Calculations on HgZn4SSe4 [R3m] with WC (remark: doubtful: it includes the strain energy of another functional's geometry) yield a heat of formation of -0.5 eV/atom.
Calculations on Ag2In2SeSTe2 [P1] with DFT-LDA yield a cell volume per atom of 28 Å3/atom.
With HSE06 hybrid DFT, we obtain for LuScIn2N4 [Cmmm] a calculated electronic band gap of 1.2 eV.
Calculations on BaInFeF6 [P3m1] with r²SCAN+rVV10 yield a heat of formation of -3.0 eV/atom.
Calculations on Zr4GeC2P [P-6m2] with PET-OMAD-S (machine-learned potential) yield a lowest zone-center optical phonon frequency (negative if imaginary) of 94.69 cm⁻¹.
Calculations on MgAuZn2 [I4/mmm] with WC+SOC yield a calculated electronic band gap of 0.0 eV.
With HSE06 hybrid DFT, we obtain for CaSi2 [P6/mmm] (on the lattice of BaSi2) a lowest zone-center optical phonon frequency (negative if imaginary) of -208.4 cm⁻¹.
Calculations on CsRb2Cl3 [P-3m1] with HSE06 hybrid DFT yield a unit cell dimension a of 4.795 Å, a c lattice constant of 11.75 Å, a crystal density of 2.913 g/cm3 and a mean NN distance of 3.369 Å.
With r2SCAN meta-GGA, we obtain for SrAuIn2Ge [I4mm] a cell volume per atom of 25 Å3/atom.
Calculations on Au4SnSiS6 [Cm] with GW (G0W0 from r²SCAN) yield a calculated lowest direct bandgap of 2.218 eV.
With r2SCAN meta-GGA, we obtain for Pd2CuIn [P4/mmm] a bulk resistivity at room temperature of 8 μΩ-cm.
Calculations on Cu2MnSiSe4 [I-42m] (+1.6% biaxial strain in the (001) plane) with HSE06 hybrid DFT yield a net magnetic moment μ of 0.6 μB per atom.
Calculations on Cd3Te2Se [Cmc21] with DFT (PBEsol) yield a max. Γ phonon freq. (computed cell) of 179.9 cm⁻¹ and a mixing energy relative to CdSe and CdTe in the P63mc structure of 4.863 meV per atom.
With DFT (PBEsol), we obtain for ScTl2InCl6 [R3] a bulk modulus B0 of 16 GPa.
Calculations on V2BC [Amm2] with r²SCAN+SOC yield a heat of formation of -0.6 eV/atom.
With r2SCAN meta-GGA, we obtain for HfThCl8 [I-4m2] (+0.5% biaxial strain in the (110) plane) a lowest zone-center optical phonon frequency (negative if imaginary) of 34.38 cm⁻¹, a mean clamped-ion dielectric constant of 3.809 and a directionally averaged long-wavelength refractive index of 1.952.
With DFT-LDA, we obtain for Al3Y2GaN6 [P-6m2] (remark: doubtful: it includes the strain energy of another functional's geometry) a heat of formation of -1.2 eV/atom.
Calculations on Zn2OSe [P3m1] (at 1 GPa) with r2SCAN meta-GGA (remark: without LO-TO splitting) yield a maximum zone-center phonon frequency (no LO-TO splitting) of 485 cm⁻¹.
With r2SCAN meta-GGA, we obtain for Bi3SbSi2O10 [P1] a low-frequency dielectric constant of 28.
With DFT-LDA, we obtain for ordered Hf0.5Zr1.5Pd [P4mm] (at 2 GPa) a cell volume per atom of 19 Å3/atom.
Calculations on CoSnCl5F [P1] (at 0.5 GPa) with PBEsol+DMFT yield a highest long-lived on-site d-electron moment in the paramagnetic (PM) phase of 2.966 μB and a highest instantaneous on-site magnetic moment of the d electrons of 2.977 μB.
Calculations on Hf2Ge [I4/mcm] (-2% biaxial strain in the (001) plane) with DFT (PBEsol) (remark: without LO-TO splitting) yield a maximum zone-center phonon frequency (no LO-TO splitting) of 262 cm⁻¹.
With DFT (PBEsol), we obtain for NiCN2 [P-6m2] (at 4 GPa) a relative change in volume ΔV/V0 of -5.460 %.
Experiment gives unstrained MgSe (zinc blende, F-43m) a band gap of 4.05 eV (300 K). Calculations on zinc-blende MgSe [F-43m] (+1.6% biaxial strain in the (001) plane, other dimensions held) with vdW-DF-C09 yield a calculated lowest direct bandgap of 2.575 eV.